Computed values

4H-CSi (space group No. 186), H interstitial, 4H host, 1×10²⁰ defects per cm³ in charge state +1, scattering by free electrons and holes omitted | PBEsol (partly with r²SCAN force constants) + T-matrix and Boltzmann transport (remark: the same calculation in r2SCAN missed its lab check on dopants that give free carriers; the defect's scattering is probably a little low; rough, as an atom is too loosely held to be harmonic; rough, as it relaxed to another structure than r2SCAN's; that move may be an artifact of one k-point; rough, as its distortion may be an artifact of one k-point) | ⟨τ_ph-def⁻¹⟩ at 2 THz: 0.040 ns⁻¹ | ⟨τ_ph-def⁻¹⟩ at 3 THz: 0.25 ns⁻¹ | ⟨τ_ph-def⁻¹⟩ at 4 THz: 1.2 ns⁻¹ | ⟨τ_ph-def⁻¹⟩ at 6 THz: 70 ns⁻¹ | ⟨τ_ph-def⁻¹⟩ at 8 THz: 52 ns⁻¹ | ⟨τ_ph-def⁻¹⟩ at 12 THz: 67 ns⁻¹
aqueous cleavage of the Ti-N bond of Ti(OH)3-NHTi(OH)3 (a cluster model of the oxidised surface of a nitride of Ti) by two HF, microsolvated by 3 additional H2O, c(preassociated etchant) = 1 mol/L, entering ligand first adds to the metal center | LC-ωPBE-D3(BJ)/SMD//B3LYP-D4 (remark: this method missed its lab check; includes the metal's uptake of water; the metal may hold too few waters; forms with a further bridge, which can be much lower, were left out) | Gibbs free energy of association of the separated reactants into the reactant complex at 25 °C: -32.1 kJ/mol | G_rel of the Ti–F bond-forming, H-transfer transition state TS1 (25 °C, zero at separated reactants): -25.0 kJ/mol | G(first intermediate) − G(separated reactants) at 25 °C (intermediate with the bond intact and a new non-water group on the metal): -69.8 kJ/mol | Gibbs free energy of TS2 (Ti–F bond formation) relative to the separated reactants at 25 °C: -53.5 kJ/mol | G(INT2) − G(separated reactants) at 25 °C (bond intact, new non-aqua ligand on the metal): -94.0 kJ/mol | free energy of the product complex with respect to the isolated reactants at 25 °C: -136.9 kJ/mol
Al-terminated RuAl(100) with one Ru atom 1.3 Å below the surface replaced by Cu | r²SCAN+rVV10 on rescaled rev-vdW-DF2 geometries (remark: the same calculation in rev-vdW-DF2 missed its lab check on pure metals) | Cu_Ru defect formation energy with chemical potentials from solid Cu and solid Ru: 0.81 eV | solute segregation energy (zero at the corresponding site 4.3 Å deep, negative where this site is more stable): 0.65 eV
MoCl4(a) → MoCl3(a) + Cl(a) on the Mo(110) surface with a preadsorbed chlorine density of 5.3 atoms/nm², slab cell with a surface area of 1.12 nm² | RPBE//rev-vdW-DF2 (remark: the layer rearranges into a higher form than its reference, and a lower one may exist; further bonds break past the saddle) | energy of the activated complex relative to the reactant in the gas phase: -0.99 eV | change in transition-state energy from the clean surface, with both energies relative to the gas: 2.44 eV
zinc-blende Si0.5Ge0.5 (space group No. 216), substitutional Zr impurity at the Si site, an ordered alloy, charge 0, atom: Ge with 3 Si at 2.35 to 2.46 Å and 1 Zr at 2.56 Å, 2.6 Å from the defect | HSE06 ΔSCF on r²SCAN geometries (remark: such values missed their lab check; one k-point can split like atoms by about 0.3 eV) | E_B(Ge 2p) − E_B(Ge 2p, perfect crystal): -0.51 eV
zinc-blende GaP, P monovacancy, charge +2, spin 1/2, about C3v symmetry, nucleus: P with 4 Ga at 2.35 to 2.37 Å, 5.77 Å from the atom with the most spin, mean of 6 alike | HSE06 hybrid DFT (remark: this charge is never the stable one; the isotropic part lacks core polarization) | ³¹P HFC A_xx (principal value of smallest magnitude): 12.1 MHz | intermediate-magnitude principal value of the ³¹P hyperfine tensor: 12.5 MHz | ³¹P A-tensor principal component of greatest magnitude: 15.7 MHz
amorphous InGaZnO4, Zn atom (bonded to 4 O; 2.42 Å from the defect) at interstitial H (charge +1; as a hydroxyl; nearest metals Zn at 2.4 Å, Ga at 2.5 Å, In at 2.8 Å, In at 2.9 Å and Zn at 2.9 Å) | HSE06 on r²SCAN geometries (remark: such values missed their lab check; a learned potential made the glass; includes a lasting rearrangement of the glass) | QCC C_Q for Zn-67: 19.1 MHz
tetragonal rutile O2Sn, substitutional Y impurity at the Sn site, energetically preferred configuration in each charge state | DD-r²SCAN (remark: the supercell may bias an open shell's anisotropy; not checked against measurements) | lowest eigenvalue of the elastic dipole tensor in charge state 0 (positive for lattice expansion): 13.1 eV | intermediate eigenvalue of the elastic dipole tensor in charge state 0 (positive for lattice expansion): 16.0 eV | largest principal value of the elastic dipole tensor in charge state 0 (positive for lattice expansion): 18.9 eV
clean InP(110) slab, surface P atom (bonded to 3 In, and to F of the adsorbate; 0.4 Å below the adsorbate-free surface's top heavy atom) beside reacted XeF2 (split into Xe (with no bond to the surface), F (on P) and F (on In)), at a coverage of 0.68/nm² | HSE06 ΔSCF on r²SCAN+rVV10 geometries (remark: its lab check passed, but had no case like this; other products may be lower) | P 2p3/2 XPS binding energy referred to the vacuum level of the surface before adsorption and calibrated to a single measured peak: 135.30 eV | ΔBE(P 2p3/2) vs. the substrate peak: 1.96 eV
Ru(0001), with a quarter layer of O in hcp hollows (2×2), surface O atom (bonded to 3 Ru, and to Zr of the adsorbate; 0.1 Å above the adsorbate-free surface's top heavy atom) beside intact adsorbed Zr(NMe2)4, coverage 0.99 per nm² | r²SCAN on r²SCAN+rVV10 geometries | net Bader charge of the oxygen atom in the ground state: -1.03 e | Bader charge of O with the core hole (hole charge included): -0.73 e
PSG with a cation fraction P/(P + Si) of 1/9 (model Si32P4O74), reaction P=O + H2O → P(OH)-OH of one molecule with one P=O bond, at one representative 1.45 Å bond, attacked P with P–O bond lengths of 1.45, 1.57, 1.57 and 1.58 Å, double-bonded O bound to 1 P | transition-state theory on r²SCAN+rVV10 (remark: not checked against measurements; the glass is a bond-switching model; no tunnelling or back reaction) | log10 prefactor (s⁻¹, incl. ZPE term, 25 °C): 14.1 | log10 rate coefficient (s⁻¹, molecule already at the bond, 400 °C): 1.2 | decadic logarithm of the rate in s⁻¹, normalised per bond, with the dissolved molecules in equilibrium with 1 bar of gas at 400 °C: -3.0 | log10 prefactor (s⁻¹, incl. ZPE term, 400 °C): 13.1 | log10 rate coefficient (s⁻¹, molecule already at the bond, 900 °C): 5.9 | decadic logarithm of the rate in s⁻¹, normalised per bond, with the dissolved molecules in equilibrium with 1 bar of gas at 900 °C: 0.6
N-doped amorphous In-Zn-O (one N_O, In:Zn = 1:3), O site originally coordinated by three Zn at 1.95, 1.99 and 2.04 Å and one In at 2.08 Å | HSE06 hybrid DFT (remark: a learned potential made the glass; not checked against measurements, and a related check on crystals missed; one site in one model; may include the glass's own relaxation) | transition level (1+/1-) above E_v: 1.56 eV
initially bare bixbyite In2O3(111), after replacing 1.7 O per nm² by S, 1.78 nm² slab cell | rev-vdW-DF2//r²SCAN+rVV10 | ΔV_vac relative to the unmodified surface, referenced to the bulk-like potential in the slab interior: 0.23 eV
Rh (space group Fm-3m), slip by 1/6[11-2] on (111), under 3% tensile strain along the plane's normal, counting the work against that constant stress | r2SCAN meta-GGA (remark: not checked against measurements) | γ_usf with in-plane atomic positions held fixed and relaxation along the plane normal: 400 mJ/m² | u_max/u_slip on the γ-line, with relaxation only perpendicular to the slip plane: 0.57 | maximum restoring stress, relaxation along the plane normal only: 7.31 GPa | GSFE at full slip (normal relaxation only): 229 mJ/m²
reaction Si(CH3)3(OC(CF3)(CHC(CF3)(O)))* → hfac* + Si(CH3)3* on Cu(111), hfac: hexafluoroacetylacetonate | harmonic transition-state theory on RPBE//rev-vdW-DF2 (remark: the reactant is unbound in this method, so this means little) | log10 k_f(200 °C) in s⁻¹: -3.9 | log10 k_f(300 °C) in s⁻¹: -0.9 | log10 k_f(400 °C) in s⁻¹: 1.2
amorphous oxide of In and Zn in the atomic ratio 1:1, O atom (bonded to 3 In and 1 Zn; to 2 In and 1 Zn without the defect; 3.67 Å from the defect) at an O vacancy holding two H (charge +2; as one H on metal and a hydroxyl; the missing O was bonded to 4 In; nearest metals In at 2.0 Å, In at 2.1 Å, In at 2.4 Å, In at 2.6 Å and In at 3.5 Å) | HSE06 on r²SCAN geometries (remark: such values missed their lab check; a learned potential made the glass) | oxygen-17 quadrupolar coupling C_Q: 2.86 MHz